First-principles data

As measured, Ag3AsO4 (P-43n) has a formation enthalpy of -634.6 kJ/mol. Within DFT (r2SCAN), Ag3AsO4 [P-3m1] is found to have a formation energy of -0.7 eV atom⁻¹.
Within r2SCAN+rVV10, CdAsP [C2] is found to have a formation energy of -0.1 eV atom⁻¹.